Computed values

Calculations on B on C's site next to interstitial F in 4H-SiC (P63mc) (4H polytype, charge -1, spin 1/2, on the quasi-cubic site of C, about Cs symmetry, nucleus: F with 3 Si at 1.88 to 1.93 Å and 1 B at 2.14 Å, part of the defect, 2.14 Å from the atom with the most spin) with r²SCAN on HSE06 geometries (remark: this charge is never the stable one) yield a Voronoi atomic spin population ρ of 0.105 electrons.